Calculated properties

Calculations on Fe<sub>6</sub>Co<sub>2</sub>MnNi (#107) (I4mm order with 71% unlike pairs) with PET-OMat-S (machine-learned potential) yield a shear modulus (Hill average) of 68.55 GPa, a Young's modulus (Hill average) of 181.6 GPa, a highest zone-centre vibration of the computed cell of 306.4 cm⁻¹, an energy relative to the P4mm order with 0% unlike pairs of 2.682 meV/atom, a Poisson's ratio (Hill average) of 0.325 and a longitudinal speed of sound in a polycrystal of 5.661 km/s.